CaIn$_{4}$As$_{2}$ (C2/m, no. 12)
functional: DFT-r2SCAN
density: 5.960 g/cm³
nearest-neighbor distance averaged over all atoms: 2.841 angstrom
cell length a: 12.04 angstrom
b-axis length: 3.914 angstrom
c lattice constant: 9.016 angstrom
β (conventional cell): 121.6 deg